When the gas-phase dissociation MeSH → CH3 + SH (parent molecule: methanethiol) is calculated with r²SCAN-D4//ωB97X-D3(BJ) (remark: not checked against measurements), the bond cleavage energy at 0 K is 2.92 eV. We ran B2GP-PLYP-D3(BJ)//ωB97X-D3(BJ) on the unimolecular decomposition of MoSF(g) to MoF(g) and S(g) (remark: not checked against measurements) and found that its bond cleavage energy at 0 K is 4.67 eV. We ran ωB97M-V//ωB97X-D3(BJ) on the unimolecular decomposition of TiF4(NH3)(g) to TiF3(NH3)(g) and F(g) (remark: not checked against measurements) and found that its bond cleavage energy at 0 K is 5.30 eV. When the gas-phase dissociation Sn(OH)(acac) → Sn(OH) + acac (acac: acetylacetonato) is calculated with B2GP-PLYP-D3(BJ)//ωB97X-D3(BJ) (remark: not checked against measurements), the bond cleavage energy at 0 K is 4.06 eV.